Calculated properties

When cubic RuGe(110) surface in Pm-3m (8.5 Å film) is calculated with r²SCAN+rVV10, the WF is 4.82 eV.